Computed values

Task: estimate the r²SCAN result for Sc6GeSe5 (C2/m).
Answer: mass density 4.96 g/cm^3, energy relative to competing phases 0 meV atom⁻¹, cohesive energy per atom 5.11 eV atom⁻¹ and total DOS at the Fermi energy 0.51 per eV per atom

Q: What does r²SCAN give for Ni4Cu3Si (I4/mmm)?
A: The mass density is 8.72 g/cm^3, the energy relative to competing phases is 53 meV atom⁻¹, the cohesive energy per atom is 4.54 eV atom⁻¹ and the total DOS at the Fermi energy is 0.39 per eV per atom.